Simulation summary

quartz (SiO₂) (P3₂21, #154), (0001) surface, 9.1 Å thick film
functional: HSE06 hybrid DFT
calculated bandgap energy: 5.5 eV
observed: bulk SiO2 (quartz, P3121): band gap = 9.0 eV (approximate)